Calculations on YbAg (Pm$\bar{3}$m) with r²SCAN yield an upper limit of the phonon spectrum of 113 1/cm, an average phonon frequency ⟨ω⟩ of 76 1/cm, a Debye temperature θ$_D$ from the average phonon frequency of 146 K, a largest frequency gap in the phonon band structure of 0 1/cm, an E$_{ZPE}$ of 14.1 meV per atom and a constant-volume specific heat capacity at 298 K of 0.175 J/(g K).

Calculations on BaMo(PO$_4$)$_2$ (P$\bar{1}$) with r²SCAN+U yield an upper limit of the phonon spectrum of 1179 1/cm.

Calculations on Sc3Ni4Si4 (Immm) with r²SCAN yield an upper limit of the phonon spectrum of 417 1/cm, an average phonon frequency ⟨ω⟩ of 248 1/cm, a Debye temperature θ$_D$ from the average phonon frequency of 475 K, a largest frequency gap in the phonon band structure of 0 1/cm, an E$_{ZPE}$ of 46.1 meV per atom and a constant-volume specific heat capacity at 298 K of 0.500 J/(g K).

With r²SCAN+rVV10, we obtain for Li$_2$CaBr$_4$ (C2/m) an upper limit of the phonon spectrum of 388 1/cm, a frequency of the uppermost LO branch as q → 0 of 388 1/cm, an average phonon frequency ⟨ω⟩ of 159 1/cm, a Debye temperature θ$_D$ from the average phonon frequency of 305 K, a largest frequency gap in the phonon band structure of 35 1/cm and an E$_{ZPE}$ of 29.5 meV per atom.